First-principles data

HSE06+BSE predicts that zincblende MgTe has a refractive index n at 589 nm with electron-hole interaction of 2.773.
G0W0+BSE predicts that the zinc oxide ZnO (P63/m) has a refractive index n at 589 nm with electron-hole interaction of 1.951. When ZnO (zincite, P63mc) is measured, the refractive index is 2.008 (at 589 nm).
HSE06+BSE gives Ga3SiCN3 (Pm) a refractive index n at 589 nm with electron-hole interaction of 2.439.
HSE06+BSE predicts that Ge2N2O (Cmc21) (under uniaxial strain of +3% in the [010] direction) has a refractive index n at 589 nm with electron-hole interaction of 2.083. In experiments on Ge2N2O (phase not stated), the refractive index is 1.8 (film, GeO2 layer nitrided by long ammonia anneal).
G0W0+BSE predicts that AgHS (Aem2) ((100) biaxial strain, ε = -0.75%) has a refractive index n at 589 nm with electron-hole interaction of 2.448.
HSE06+BSE predicts that post-perovskite MgSiO3 (uniaxial ε_[010] = +2%, ε_⊥ = 0) has a refractive index n at 589 nm with electron-hole interaction of 1.860. Experimentally, unstrained MgSiO3 (phase not stated) has a refractive index of 1.65 (at 589 nm).
G0W0+BSE gives the scandium indium aluminum nitride Sc2InAlN4 (Pm) ((010) biaxial strain, ε = +0.5%) a refractive index n at 589 nm with electron-hole interaction of 2.614.
HSE06+BSE gives ordered Ga0.75Al0.25N (I-42m) a refractive index n at 589 nm with electron-hole interaction of 2.353.
HSE06+BSE predicts that Be2Zn2SeS3 (Cm) has a refractive index n at 589 nm with electron-hole interaction of 2.566.
HSE06+BSE gives the calcium oxide CaO (Cmcm) a refractive index n at 589 nm with electron-hole interaction of 1.999. As measured, CaO (Fm-3m) has a refractive index of 1.83 (at 589.3 nm, 293 K).
HSE06+BSE predicts that the gallium aluminum nitride Ga2AlN3 (I-4m2) (under uniaxial strain of +1.6% in the [110] direction) has a refractive index n at 589 nm with electron-hole interaction of 2.346.
HSE06+BSE gives the radium strontium selenide Ra3SrSe4 (Cmmm) a refractive index n at 589 nm with electron-hole interaction of 2.549.